HfF4 (-111), reaction Hf* + F* + Ga(NMe2)3(g) → Hf(NMe2)* + GaF(NMe2)2(g) at a top Hf atom (originally bonded to 6 F), 1.78 nm² cell; r²SCAN+rVV10 (remark: not checked against measurements); energy of reaction for ligand uptake: 0.01 eV
(0001) face of 4H-SiC fully covered with OH, one on each surface Si atom, ordered monolayer of the aminosilane C8H21NSi (O-H* + R-SiMe2(NMe2) → O-SiMe2R* + HNMe2, R = butyl); optB88-vdW on rev-vdW-DF2 geometries (remark: not checked against measurements; on the hexagonally stacked one of this polytype's two terraces; a small difference, which magnifies errors; at one density or more, the reference surface relaxed to a lower form); incremental reaction energy per added molecule (2.44 → 3.05 nm⁻², negative if exothermic): -0.7 eV
Ge (Fd-3m), ordered Si-for-Ge substitution (1 per 32 Ge sites), neutral Ge31Si cell of symmetry I-43m, in tension along [111], other stresses relaxed; RPBE; true stress in tension at 15% strain: 11.0 GPa; true stress in tension at 17.5% strain: 11.1 GPa; true stress in tension at 18.8% strain: 10.9 GPa; true stress in tension at 20% strain: 10.6 GPa
SiO2 on (11-20)-oriented SiC (4H polytype), O atom (bonded to 3 Si at 1.67 to 1.79 Å; bonded to the added Si; 1.3 Å into the amorphous SiO2 from the interface) at Si on C's site (charge +2; 0.3 Å into the 4H-SiC from the interface) in a stack; PBEsol ΔSCF on HSE06 geometries (remark: atoms' shifts narrowly missed their lab check; one small model of the interface; includes a wider rearrangement of the stack; atoms move off their sites); EB − ⟨EB⟩ for O 1s (average taken inside the amorphous SiO2 without the defect): 1.62 eV; initial-state part of ΔEB(O 1s) w.r.t. the mean EB of interior sites in amorphous SiO2 with the defect absent: 2.60 eV; O 1s final-state shift, referenced to the mean peak position in the interior of the pristine amorphous SiO2: -0.98 eV
amorphous In-Ga-O with In:Ga = 1:5, O atom (bonded to 1 In and 2 Ga; 2.86 Å from the defect) at an O vacancy (charge +2; the missing O was bonded to 1 In and 2 Ga; nearest metals Ga at 2.2 Å, Ga at 2.4 Å, Ga at 2.8 Å, Ga at 2.8 Å and In at 2.9 Å); HSE06 on r²SCAN geometries (remark: such values missed their lab check; a learned potential made the glass; the sign means little, as η is near 1); ¹⁷O C_Q: 4.88 MHz
wurtzite GaN (P63mc), manganese–arsenic complex (Mn_Ga–As_N), charge +2, spin 1, about C3v symmetry; r²SCAN on HSE06 geometries; sum of As atomic spin populations: -0.08 electrons; sum of Ga atomic spin populations: 0.10 electrons; sum of Mn atomic spin populations: 2.13 electrons; sum of N atomic spin populations: -0.15 electrons
AlAs (F-43m), Al primary knock-on atom (PKA), bonded to 4 As, 144-atom cell at 0 K, kicked about 3° off [111], 3° from pointing at a bonded neighbour, on a line that passes 0.1 Å from the As atom 2.5 Å ahead; r²SCAN molecular dynamics; peak kinetic energy of the most energetic secondary recoil for a primary recoil of 6.91 eV: 3.7 eV; peak kinetic energy of the most energetic secondary recoil for a primary recoil of 8.29 eV: 4.5 eV; peak kinetic energy of the most energetic secondary recoil for a primary recoil of 9.95 eV: 5.6 eV; peak kinetic energy of the most energetic secondary recoil for a primary recoil of 11.9 eV: 6.9 eV; peak kinetic energy of the most energetic secondary recoil for a primary recoil of 14.3 eV: 8.5 eV; peak kinetic energy of the most energetic secondary recoil for a primary recoil of 17.2 eV: 10.4 eV
H_i in a-In-W-O (In:W = 14:1), mean over sites; r²SCAN + transition-state theory (remark: a learned potential made the glass; not checked against measurements); log₁₀ Γ (Γ in s⁻¹), minimum-barrier O-to-O proton hop, charge +1, T = 100 °C: 5.9; log₁₀ Γ (Γ in s⁻¹), minimum-barrier O-to-O proton hop, charge +1, T = 250 °C: 7.9; log₁₀ Γ (Γ in s⁻¹), minimum-barrier O-to-O proton hop, charge +1, T = 400 °C: 9.0
α-Bi2Te3, zinc at an interstitial site; DD-RSH-CAM (remark: a further charge may be stable; a lower state may be missing; this method missed its lab check); most positive stable charge: 2 e; lowest stable charge state: 0.00 e
amorphous In-Ga-Zn oxide (In:Ga:Zn = 3:2:1), 36 In atoms, defect-free, quenched sample 5; r²SCAN (remark: such values missed their lab check, which had only other elements; a learned potential made the glass); average magnitude of the ¹¹⁵In quadrupole coupling constant C_Q over all In atoms: 220 MHz; mean absolute ¹¹⁵In C_Q of the 3 InO4 sites: 259 MHz; mean absolute ¹¹⁵In C_Q of the 7 InO5 sites: 264 MHz; mean absolute ¹¹⁵In C_Q of the 26 InO6 sites: 204 MHz
aqueous complexation of [Ge(H2O)4]²⁺ by C6H5O7³⁻ yielding [Ge(C6H5O7)]⁻ plus 4 H2O, ligand, in any protonation state: citrate; PBE0-D3(BJ)/SMD//B3LYP-D4 with 12 explicit outer waters (remark: the same calculation in ωB97M-V/SMD missed its lab check; the method's mean absolute error on like measurements is 3.3 log units); log10 of the complex formation constant at 25 °C: 19.8
reaction Ti(N(CH3)2)3Cp(g) + [AlI3]2(g) + 3 H2(g) → TiAl(s) + AlCp(g) + 3/2 HN(CH3)2(g) + 3/2 CH3NCH2(g) + 6 HI(g); r²SCAN+rVV10//rev-vdW-DF2 (remark: this method missed its lab check, putting depositions too far uphill); ZPE-uncorrected reaction energy (electronic energies only): 11.38 eV; reaction Gibbs energy at 200 °C with all gaseous species at partial pressures of 1 bar: 7.26 eV; reaction Gibbs energy at 300 °C with all gaseous species at partial pressures of 1 bar: 6.49 eV; reaction Gibbs energy at 400 °C with all gaseous species at partial pressures of 1 bar: 5.73 eV